compound  space group  case  method  remark  result
argutite (GeO$_2$)  -  Si atom occupying a Ge lattice site neighboring a F atom occupying an O lattice site, charge +1, C2v symmetry, local vibrational mode: the 2nd highest of 2, in a phonon gap  DFT (r2SCAN)  its lab check passed, but had no case like this; may lie within the host's longitudinal optical band  vibrational frequency in the harmonic approximation 483 1/cm
C54-TiSi$_2$(001), restructured from the clean surface, after adsorbing 30.6 F per nm²  -  simulation cell with a 1.57 nm² cross-section parallel to the surface  r2SCAN+rVV10  a rebuilt layer, which a real surface needn't reach  pre-modification mean Bader charge, lifted surface Si bonded to 3 added F -0.62 e; avg. d(Si–Si) of intact backbonds before modification (lifted surface Si bound to 3 added F) 2.316 Å; mean Si–Si back-bond length after modification (intact bonds, lifted surface Si bound to 3 added F) 2.339 Å
Co solute at the fcc Ir Σ3 (112)[1-10] STGB  -  substituted for Ir, areal solute concentration 2.76 atoms/nm²  r2SCAN + Landauer transport  this method missed its lab check on pure metals' clean boundaries; the functionals differ widely on the added resistance; what a magnetic solute adds depends strongly on the functional; the functionals differ on the solute's moment; may not be converged  spin-up resistance-area product 1.45 fΩ m²; specific resistance of the spin-down channel 1.31 fΩ m²
WOF$_4$(g) + (CH$_3$)$_3$CNH$_2$(g) → WO((CH$_3$)$_3$CNH)F$_3$(g) + HF(g)  -  -  ωB97X-D3(BJ)  -  molar activation entropy from infinitely separated reactants along the singlet reaction path at 1 bar and 298 K -160.6 J/(mol K); ZPE(TS) − ΣZPE(isolated reactants) for the singlet path -2.9 kJ/mol
polar orthorhombic HfO$_2$  Pca2$_1$, orthorhombic  Y atom occupying a Hf lattice site neighboring an Al atom occupying a Hf lattice site, charge -1, spin 1/2, about C1 symmetry, nucleus: Al with 6 O at 1.90 to 2.04 Å, part of the defect, 1.9 Å from the atom with the most spin  PBEsol on HSE06 geometries  this charge is never the stable one; the electron may be partly the host's own  quadrupole coupling constant C$_Q$(²⁷Al) -4.90 MHz; ∫(ρ↑ − ρ↓) dV over the atom's Voronoi cell -0.007 electrons
adsorbate-free β-Si$_3$N$_4$(10-10)  -  surface Si atom (bonded to 3 N, and to Cl of the adsorbate; 0.4 Å above the adsorbate-free surface's top heavy atom) beside reacted SiH2Cl2 (split into ClH2Si (on N) and Cl (on Si)), adsorbed at an areal density of 0.76/nm²  HSE06 ΔSCF on r2SCAN+rVV10 geometries  its lab check passed, but had no case like this; other products may be lower  binding energy E$_b$ of the silicon 2p3/2 level with respect to the vacuum level of the surface without adsorbates (calibrated to one measured line) 108.18 eV; Si 2p3/2 binding energy shift relative to the substrate peak 0.74 eV
reaction AlH3(N(CH3)3)* → AlH2(N(CH3)3)* + H* on Mo(110) precovered with 2.3 (Cp) per nm²  -  1.75 nm² of surface per periodic cell  harmonic transition-state theory on rev-vdW-DF2  this method missed its lab check on clean surfaces' barriers; it may split as it lands; may be too fast, as any rise to the separated fragments isn't counted  log10(k$_f$/s⁻¹) at 200 °C 12.4; log10(k$_f$/s⁻¹) at 300 °C 12.6; log10(k$_f$/s⁻¹) at 400 °C 12.7
bare monoclinic ZrO2(-111)  -  ordered monolayer of the carboxylic acid C12H25NO2 (R-COOH → RCOO* + H*, R = 11-aminoundecyl, H* on a surface anion), 4.51 molecules per nm², 2 per cell  rev-vdW-DF2  -  tail gauche bond count 0 per cell; mean number of adsorbate–substrate bonds 1.5 per molecule; mean bonding distance between oxygen in the molecule and zirconium in the surface 2.22 Å
wurtzite ZnO  P63mc  Cu on Zn's site next to N on O's site, charge -1, C3v symmetry  DFT (r2SCAN)  -  N–Cu bond length at the defect 1.881 Å; net integrated spin magnetization 1 Bohr magnetons
zincblende Si$_{0.5}$Ge$_{0.5}$  -  Co atom occupying a Si lattice site, an ordered alloy, charge -1, spin 1, about Cs symmetry, nucleus: Si with 4 Ge at 2.41 to 2.42 Å, 3.9 Å from the atom with the most spin, mean of 2 alike  PBEsol on HSE06 geometries  rough, as it's sensitive to the k-mesh; the isotropic part lacks core polarization  isotropic hyperfine interaction with the ²⁹Si nucleus -2.96 MHz; silicon-29 dipolar hyperfine coupling constant (A∥ − A$_{iso}$)/2 0.39 MHz
a-InZnO (In:Zn = 1:2)  -  O atom (bonded to 2 In and 2 Zn; 3.39 Å from the defect) at an O vacancy (charge 0; the missing O was bonded to 2 In and 2 Zn; nearest metals Zn at 1.7 Å, In at 2.1 Å, In at 2.1 Å, Zn at 2.7 Å and Zn at 3.3 Å)  DFT (r2SCAN)  such values missed their lab check; a learned potential made the glass; it may ionize in a larger cell  C_Q (e²qQ/h) of ¹⁷O 2.31 MHz; asymmetry η$_Q$ of the quadrupole coupling tensor 0.57
near-interface interstitial H atom in the pseudomorphic Al$_{0.25}$Ga$_{0.75}$As-on-GaAs(001) stack  -  2.8 Å into the Al0.25Ga0.75As from interface 1, bonded to 1 As + 1 Ga at charge +1, bonded to 1 Al at charge -1  hybrid DFT (HSE06)  one site in one model; a metastable level; its depth differs with its charge; this method missed its lab check; includes rebonding  E$_T$,vert(+1→0) − E$_V$(GaAs) 1.44 eV; Franck-Condon shift in the final state of the +1 → 0 charge transition 0.23 eV; E$_T$,vert(0→+1) − E$_V$(GaAs) 0.83 eV; Franck-Condon shift in the final state of the 0 → +1 charge transition 0.38 eV; mass-weighted distortion ΔQ (+1/0) 10.1 amu^½ Å